Calculations on LiTi2C (R-3m, #166) with r2SCAN yield a net magnetization of 0.21 μB per atom.
With HSE06, we obtain for CoSnF6 (R-3, #148) a net magnetization of 0.38 μB per atom.
Calculations on Nb3VS8 (P-6m2, #187) with r2SCAN+D3(BJ) yield a net magnetization of 0.28 μB per atom.
Calculations on NiFe (Pm-3m, #221) with PBEsol yield a net magnetization of 1.71 μB per atom. In experiments on Fe0.5Ni0.5 (alloy, Fm-3m), the saturation moment per atom is 1.56 μB (single crystal, 300 K, disordered, volume magnetization).
With rMS-RPBEl, we obtain for CaIrO3-type iron(III) oxide ((001) plane strained biaxially by -2.4%) a net magnetization of 1.87 μB per atom. Experimentally, unstrained Fe2O3 (γ) has a saturation moment per atom of 0.46 μB.
Calculations on TlCoF3 (P4/mmm, #123) with SCAN yield a net magnetization of 0.00 μB per atom.
Calculations on La3FeAl2O9 (Cmmm, #65) (uniaxial strain ε = -1.6% along [010]) with r2SCAN yield a net magnetization of 0.33 μB per atom.
Calculations on Cr3Al2B2 (Cmmm) (+1% biaxial strain in the (001) plane) with r2SCAN (remark: not the ground state) yield a net magnetization of 0.54 μB per atom.
Calculations on CsUZrTe5 (Pmma, #51) ([001]–[010] shear strain: +1.5%) with r2SCAN (remark: doubtful) yield a net magnetization of 0.26 μB per atom.
Calculations on USiS (P4/nmm, #129) ((001) plane strained biaxially by +0.8%) with r2SCAN yield a net magnetization of 0.75 μB per atom.
Calculations on NiTi (P31m, #157) (uniaxial strain ε = +2% along [0001]) with TASK yield a net magnetization of 0.15 μB per atom.
Calculations on Cs2MoI3Br3 (P-3m1, #164) with rMGGAC yield a net magnetization of 0.22 μB per atom.